First-principles data

## bcc Mo Σ17(530)/[001] symmetric tilt GB with Cu solute atoms, substitutional (Mo replaced), solute loading 1.15 atoms per nm²
r²SCAN + Landauer transport results
remark: this method missed its lab check on pure metals' clean boundaries; may not be converged
ΔγGB (specific resistance change from the clean GB): -0.060 fΩ m²
resistance-area product: 0.800 fΩ m²
mean reflection coefficient for electrons: 48.9 %
area-normalized Landauer conductance: 0.6113 ×10¹⁵ S/m²